Computed values

α-quartz silicon dioxide / non-SCC DFTB (tight binding) / energy relative to the P6222 phase -3.51 meV/atom